Simulation summary

With HSE06 ΔSCF on r²SCAN+rVV10 geometries, we obtain for a C atom (in a molecule with no bond to the surface; bonded to 2 C and S) of intact adsorbed PhSH on α-cristobalite SiO2(101) with 4.9 single silanols per nm² (coverage 0.61 per nm²) (remark: not checked against measurements) a core-level C 1s binding-energy shift (relative to C bonded to 2 C and S in gaseous PhSH) of 0.00 eV.